Calculated properties

subsurface interstitial N under the Ir(111) surface, the most weakly bound atom of an adsorbed layer of 5.2 N atoms/nm² (3 per cell), with the others left on the surface, most stable site up to 2.15 Å deep by rev-vdW-DF2 (remark: this method missed its lab check on pure metals; reference state: metastable, as a structure with two adatoms bonded lies lower) -> energy with respect to surface-adsorbed N 1.83 eV
interstitial N in the Rh(111) subsurface, weakest-bound of 6 N_ads per cell (10.6 nm⁻²) taken to its lowest-energy N_sub site ≤ 2.15 Å deep, the rest remaining N_ads by BEEF-vdW on rescaled rev-vdW-DF2 geometries (remark: the same calculation in rev-vdW-DF2 missed its lab check on pure metals; reference state: metastable, as a structure with two adatoms bonded lies lower) -> energy with respect to surface-adsorbed N -0.10 eV